Computed values

[DFT (r2SCAN)] polar orthorhombic (Pca21) ZrO2 with Sc on 6.25% of the cation sites and W on 3.12% of the cation sites, stress-free, one quasi-random Zr29Sc2WO64 cell, single domain, axis 1 the long one and 3 along the polarization as counted from fluorite (remark: not checked against measurements): piezoelectric charge coefficient (d33) = -2.2 pm/V, piezoelectric charge coefficient (d31) = -6.2 pm/V, piezoelectric charge coefficient (d32) = -2.9 pm/V, piezoelectric charge coefficient (d15) = -5.0 pm/V, piezoelectric charge coefficient (d24) = 8.2 pm/V, d33,f (clamped film, along c) = -4.64 pm/V
[rev-vdW-DF2] β-Si3N4(0001) with 6.0 NH2 and 6.0 NH per nm², band of the antisymmetric Si-N stretch of N bonded to Hf and two Si (one mode per cell) at the reacting site after the step N-HfCl(NH2)2* + NH3 → N-Hf(NH2)3* + HCl (earlier: HfCl4 binds at N-H and loses Cl as HCl, then NH3 replaces the grafted group's Cl with NH2, releasing HCl (twice)), 1.5 nm² cell (remark: not checked against measurements; the product may have lower forms): IR intensity per cell from the dynamic dipole normal to the surface = 64 km/mol
[HSE06 ΔSCF on r2SCAN geometries] non-crystalline InGaZnO₄ formed by cooling at 3 kelvin per picosecond, metal atom (of those within 4 Å) whose 1s level changes most at interstitial H (charge +1) (remark: not checked against measurements; a learned potential made the glass; without the cell's charged background, about 0.2 eV higher per unit of positive charge; some sites include a lasting rearrangement of the glass): In 3d core-level shift (CLS) averaged over the 9 sites with 5 O as bonded neighbours and referenced to the mean In binding energy in the defect-free film = 0.32 eV, In 3d core-level shift (CLS) averaged over the 9 sites with 6 O as bonded neighbours and referenced to the mean In binding energy in the defect-free film = 0.08 eV
[PBEsol on r2SCAN geometries] W2N (I41/amd), Si on W's site (remark: not checked against measurements; the host's order may not be its lowest): defect formation energy of dissolved Si, chemical potentials fixed by bulk Si and bulk W = 0.12 eV
[DD-PBE0 on HSE06 geometries] polar orthorhombic HfO₂ (No. 29), La replacing Hf, charge +1, spin 1, about C1 symmetry, nucleus: La with 8 O at 2.28 to 3.03 Å, part of the defect, 4.7 Å from the atom with the most spin (remark: a lower, rearranged state exists; the defect's images may have set the spin's place; the electron may be partly the host's own): local spin population from Voronoi analysis = 0.043 electrons
[r2SCAN on r2SCAN+rVV10 geometries] Al(111) (clean surface), C atom (in C2H5; bonded to 3 H and C; one of 2 alike) of the adsorbed product of the step ZnEt* → Zn* + Et* (earlier: ZnEt2 dissociates at its bond to Et), 0.91 nm⁻² coverage (remark: the product may have lower forms): Bader atomic charge q(C) in the electronic ground state = 0.01 e, final-state partial charge on C from Bader analysis, including the charge of the core hole = -1.11 e, Bader electron gain ΔN of the adsorbate in response to core ionization (overestimates the transferred charge) = 0.39, full span of initial-state C 1s XPS shifts within the set of like atoms (highest − lowest) = 0.06 eV
[hybrid DFT (HSE06)] α-quartz SiO₂, Zr replacing Si next to Hf replacing Si, charge -1, spin 1/2, about C1 symmetry, nucleus: O with 1 Si at 1.58 Å and 1 Hf at 1.95 Å, 3.7 Å from the atom with the most spin (remark: a lower, rearranged state exists): p-projected spin magnetization within the atom's PAW sphere = 0.011 electrons
[rev-vdW-DF2//r2SCAN+rVV10] GaF₃(01-12) at its fivefold site, reaction Ga* + 3 F* + pyridine(g) → Ga vacancy + GaF3(py)(g) (py = pyridine) at a top Ga atom (originally bonded to 5 F), cell area 2.01 nm² (remark: not checked against measurements): overall reaction energy, normalized per atom removed = 2.06 eV
[ωB97M-V//r2SCAN+rVV10] GaN(0001) with 0.75 ML Cl (relative to top-layer Ga), reaction Ga(CF3COO)* + Cl* + CF3COOH(g) → Ga(CF3COO)2* + HCl(g) at a top Ga atom (originally bonded to 3 N and 2 Cl), cell area 1.05 nm² (remark: not checked against measurements; a state may be metastable; the polar slab has an unscreened field): reaction energy of the ligand uptake step = 3.52 eV
[ωB97X-D3(BJ)] Ti(NH₂)₃F···NH₃ precursor complex on the gas-phase protolysis pathway to Ti(NH₂)₄ + HF, multiplicity: singlet: H-F bond distance (bond that forms during the reaction) = 2.74 Å, bond order (Mayer) of the H–F bond formed on going from reactants to products = 0.00
[DD-PBE0 on HSE06 geometries] AlN, S replacing N next to Ge replacing Al, charge +1, spin 1/2, about Cs symmetry, nucleus: N with 3 Al at 1.89 to 1.91 Å and 1 Ge at 1.91 Å, 1.91 Å from the atom with the most spin (remark: this charge is never the stable one): ¹⁴N isotropic hyperfine coupling constant = 41.2 MHz, ¹⁴N anisotropic hyperfine constant b (A∥ = a + 2b) = 4.50 MHz, e²Qq/h (¹⁴N) = 1.74 MHz, local spin population from Voronoi analysis = 0.096 electrons
[DFT (r2SCAN)] amorphous Ga-Zn oxide (Ga:Zn = 1:1), O atom (neighbours Ga at 1.81 Å (which has 4 O), Zn at 1.89 Å (4 O), Ga at 1.90 Å (3 O); 2.96 Å from the defect) at an O vacancy (charge 0; the missing O was bonded to 1 Ga and 2 Zn; nearest metals Ga at 1.5 Å, Zn at 1.8 Å, Zn at 2.1 Å, Ga at 2.8 Å and Ga at 3.3 Å) (remark: not checked against measurements; a learned potential made the glass; with the core hole its sign may differ): O 1s binding energy shift in the initial-state approximation, relative to the O mean in the pristine film = 0.03 eV, initial-state ΔBE(O 1s) vs. the same atom without the defect = -0.36 eV
[HSE06-D3(BJ)//r2SCAN+rVV10] fluorinated bixbyite Y₂O₃(111) with 3.1 F/nm², reaction Y* + PMe3(g) → Y(PMe3)* at a top Y atom (originally bonded to 3 O and 3 F), cell area 1.94 nm² (remark: not checked against measurements; a state may be metastable): reaction energy of the ligand uptake step = -0.91 eV
[PBEsol with a finer k-mesh on r2SCAN+rVV10 geometries] Ru/o-Hf₀.₅Zr₀.₅O₂/Ru stack in short circuit ((001)-oriented Pca2_1 film, (0001)-oriented metal), 8 cation layers, ordered alloy, hcp Ru strained to match the film, abrupt interfaces, single domain, polarization referenced to cubic fluorite (remark: the same calculation in r2SCAN+rVV10 missed its lab check; the electrode is strained by up to 5.9%; includes any change in the interface's bonding): switching-induced shift of the electron injection barrier (P away from minus toward the electrode) = -0.45 eV
[r2SCAN+rVV10//rev-vdW-DF2] scission of surface-bound CH₂OH into surface-bound CH₂ and OH on the Al/Ru termination of RuAl(110) (remark: not checked against measurements; the slab's lower magnetic state isn't used): reaction energy relative to isolated adsorbed species, without coadsorbate interactions = -1.14 eV
[LAK ΔSCF on r2SCAN geometries] amorphous multicomponent oxide with In, Ga and Zn cations in a mole ratio of 1:3:6, Zn atom (with a share of the trapped electrons; neighbours O at 2.00, 2.02 and 2.05 Å; nearest metal Zn at 2.53 Å; 1.69 Å from the defect) at an O vacancy (charge 0; the missing O was bonded to 1 Ga and 3 Zn; nearest metals Zn at 1.7 Å, Zn at 1.7 Å, Zn at 1.9 Å, Ga at 2.1 Å and Ga at 3.3 Å) (remark: not checked against measurements; a learned potential made the glass): Zn 2p XPS binding energy shift vs. the mean over Zn atoms in the defect-free film = -0.10 eV
[TASK] substitutional nitrogen (N_O) near the interface in an amorphous Al₂O₃-on-InGaZn₄O₇ stack, both layers amorphous, 0.0 Å from interface 1 in a-Al₂O₃, coordinated by 2 Al and 2 Zn (remark: one site in one model; shallow levels aren't counted; includes a wider rearrangement of the stack): stable charge state q at EF = EV (amorphous InGaZn₄O₇) = 2 e, equilibrium charge state at EF = EC in a-InGaZn₄O₇ = -1 e
[DFT (PBEsol)] monoclinic (P21/c) ZrO2 with Al on 12.5% of the cation sites and compensating vacancies on 3.12% of the O sites, with the dopants filling adjacent cation planes in turn, normal to the polar phase's c axis, stress-free, Zr28Al4O62 cell (remark: not checked against measurements; the monoclinic phase is strongly distorted): pseudocubic short-axis length = 5.104 Å, length of the middle pseudocubic axis = 5.134 Å, longest pseudocubic lattice parameter = 5.315 Å
[rev-vdW-DF2] HI on C₆H₆-precovered Mo(110) (1.7 C₆H₆/nm²), A = 1.75 nm²: net Bader charge of the adsorbate = -0.26 e, ΔΦ (after minus before adsorption) = -0.03 eV, harmonic ν_max of the adsorbate = 1190 cm^-1
[r2SCAN-D4//ωB97X-D3(BJ)] MoCl₄···GeH₃ pre-reaction complex for gas-phase abstraction leading to MoCl₃ + GeH₃Cl, multiplicity = 4 (remark: not checked against measurements): relative enthalpy at 298 K (vs. separated reactants) = -43.8 kJ/mol
[hybrid DFT (HSE06)] MgO, O vacancy next to Ti replacing Mg, charge -1, spin 3/2, about C4v symmetry, nucleus: O with 6 Mg at 2.09 to 2.13 Å, 4.5 Å from the atom with the most spin, mean of 4 alike: smallest-magnitude principal value of the ¹⁷O hyperfine tensor = 1.48 MHz, principal component of A(¹⁷O) with the second-largest magnitude = 1.74 MHz, ¹⁷O A-tensor eigenvalue of largest magnitude = 2.04 MHz, core contribution to the ¹⁷O Fermi contact term = -0.05 MHz
[r2SCAN on r2SCAN+rVV10 geometries] bare m-ZrO₂(-111) surface, F atom (bonded to H, and to Zr of the surface; donating an H bond to O) of intact adsorbed HF, 0.75 nm⁻² coverage (remark: at best metastable, as a reacted form is lower): Bader atomic charge q(F) in the electronic ground state = -0.81 e, final-state partial charge on F from Bader analysis, including the charge of the core hole = -0.02 e, Bader electron gain ΔN of the adsorbate in response to core ionization (overestimates the transferred charge) = 0.21
[RPBE//rev-vdW-DF2] PF₃* on Si-terminated RhSi(011) (MnP prototype, b < a < c) at a preadsorbed Si coverage of 12.6 nm⁻², A = 1.58 nm² (remark: the same calculation in rev-vdW-DF2 missed its lab check on clean surfaces; the search may have missed a lower arrangement of the layer): surface binding energy of the adsorbate, Eb (negative if bound) = 0.16 eV, ΔE_ads relative to the clean surface (positive = weaker adsorption) = 0.75 eV
[DFT (r2SCAN)] amorphous In-Zn oxide (In:Zn = 5:1), In atom (bonded to 6 O; 3.63 Å from the defect) at an O vacancy holding one H (charge +1; as H on metal; the missing O was bonded to 3 In; nearest metals In at 2.1 Å, In at 2.3 Å, In at 2.4 Å, Zn at 3.1 Å and In at 3.8 Å) (remark: not checked against measurements; a learned potential made the glass; without the cell's charged background, about 0.2 eV higher per unit of positive charge; with the core hole its sign may differ): In 1s binding energy shift in the initial-state approximation, relative to the In mean in the pristine film = -0.10 eV, initial-state ΔBE(In 1s) vs. the same atom without the defect = 0.01 eV
[r2SCAN+rVV10] clean (110) surface of GaAs, surface As atom (bonded to 3 Ga, and to Mo of the adsorbate; 0.2 Å below the adsorbate-free surface's top heavy atom) beside intact adsorbed MoF6, 0.74 nm⁻² coverage: minimum As–Ga bond length = 2.45 Å, longest As–Ga bond length = 2.47 Å, As–Mo bond length to the adsorbate = 2.86 Å
[binary-encounter-Bethe (BEB) theory on G0W0 levels//ωB97X-D3(BJ)] gaseous ZnEt2(OH2), name: aquadiethylzinc (remark: not checked against measurements): Maxwell-averaged electron ionisation rate coefficient ⟨σv⟩ at Te = 2 eV = 5.6e-16 m³/s, Maxwell-averaged electron ionisation rate coefficient ⟨σv⟩ at Te = 3 eV = 4.1e-15 m³/s, Maxwell-averaged electron ionisation rate coefficient ⟨σv⟩ at Te = 5 eV = 2.5e-14 m³/s, Maxwell-averaged electron ionisation rate coefficient ⟨σv⟩ at Te = 10 eV = 1.2e-13 m³/s
[DFT (r2SCAN)] amorphous multicomponent oxide with In, Ga and Zn cations in a mole ratio of 1:4:1, O atom (bonded to 3 In; 2.46 Å from the defect) at an O vacancy (charge +2; the missing O was bonded to 3 In and 1 Ga; nearest metals In at 2.4 Å, In at 2.5 Å, In at 2.5 Å, Ga at 2.5 Å and Ga at 3.2 Å) (remark: not checked against measurements; a learned potential made the glass; includes a lasting rearrangement of the glass; without the cell's charged background, about 0.2 eV higher per unit of positive charge; with the core hole its sign may differ): O 1s binding energy shift in the initial-state approximation, relative to the O mean in the pristine film = -0.69 eV, initial-state ΔBE(O 1s) vs. the same atom without the defect = 0.01 eV
[r2SCAN+rVV10//rev-vdW-DF2] surface reaction Ru(acac)2(CO)₂* -> Ru(acac)(CO)₂* + acac* on the (0001) surface of Ru precovered with 3.8 NH per nm², 1.59 nm² cell, acac: acetylacetonate (remark: the same calculation in rev-vdW-DF2 missed its lab check on clean surfaces' barriers; DFT didn't follow the whole path): reaction barrier measured from the adsorbed reactant = 0.78 eV
[DFT (r2SCAN)] bixbyite In2O3 (Ia-3), C on O's site next to Ti on In's site, charge +2, C1 symmetry, local vibrational mode: the highest of 2, mainly a stretch of O-C (remark: its lab check passed, but had no case like this): harmonic isotopic shift Δν relative to ¹²C on ¹³C labeling of the defect's C atom = -23.3 cm^-1, harmonic wavenumber shift Δν for ¹⁸O-for-¹⁶O substitution at one oxygen atom 1.39 Å from the defect's carbon = -23.0 cm^-1
[G0W0@ωB97X-D3(BJ)//ωB97X-D3(BJ)] gaseous SeOBr2, name: dibromooxoselenium: ionisation energy of occupied level 7, counted from the highest, degenerate levels grouped = 14.6 eV, ionisation energy of occupied level 8, counted from the highest, degenerate levels grouped = 15.1 eV, ionisation energy of occupied level 9, counted from the highest, degenerate levels grouped = 15.2 eV
[B3LYP-D4/C-PCM] the first transition state in the aqueous cleavage of the Si-O bond of Si(OH)3-OH by water (helped by H2PO4⁻), 3 further explicit waters, etchant at 1 mol/L, associative path; at this point: Si-O forms and H transfer: r(Si–O_leaving) = 1.675 Å, imaginary frequency (absolute value) = 533 cm^-1, length of the forming Si–O bond = 1.866 Å, forming bond–leaving group bond angle = 91 degrees
[a mean-field microkinetic model on optB88-vdW//rev-vdW-DF2 (worse than guessing on published processes)] plasma-free ALD of Co from dicarbonyl(cyclopentadienyl)cobalt and O₃ on Co(0001), doses: 10 Pa for 2 s then 100 Pa for 10 s, with 5 s purges (remark: this model missed its lab check; the growth of metal is probably false, as such processes give oxides; the model has no sink for the precursor's carbon, so any that stays limits growth; no growth of Co, with solid Co3O4 favoured; that may be false, as this functional puts deposition too far uphill): net Co loading per cycle at T = 100 °C = 0.00 atoms/nm², net Co loading per cycle at T = 200 °C = 0.00 atoms/nm²